Q: What does PET-OMAD-S (machine-learned potential) give for Ge3Si4Sn in Cm (-2% biaxial strain in the (001) plane)?
A: The lowest q = 0 optical phonon frequency ν_opt (minus sign if imaginary) is 25.13 cm^-1.

Task: estimate the HISS result for Au2PRbSe4 in I222 (at 1.5 GPa) (remark: without LO-TO splitting).
Answer: top zone-centre optical mode 467 cm^-1

Task: estimate the DFT (PBEsol) result for C4Nb2TaV in Pmm2.
Answer: crystal density 9.203 g/cm3, ⟨dNN⟩ 2.162 Å, lattice parameter a 3.098 Å, lattice constant b 4.384 Å, unit cell dimension c 6.188 Å and mean V-site bond distance (CN = 6) 2.160 Å

Task: estimate the DFT (LDA) result for GeO6Sc2Zn in R-3.
Answer: V/N 10.5 Å³ per atom